First-principles data

Fr2CuAgTiSe4 (C222) by r2SCAN+D3(BJ)-ATM => heat of formation -1.1 eV/atom